Simulation summary

Within HSE06-D3(BJ)//r2SCAN+rVV10 with a ωB97M-V cluster correction, the etch step (*O)3SiF + H(g) → (*O)2SiF• + *OH (H• breaking the Si-O back bond, from the O side) on α-cristobalite SiO2(101) surface with a coverage of 4.9 F/nm² (A_cell = 1.63 nm²) (remark: not checked against measurements) is found to have a ΔE_ads prior to reaction (< 0 when bound) of 0.00 eV and a ΔE_rxn from isolated reactants to product of 1.22 eV.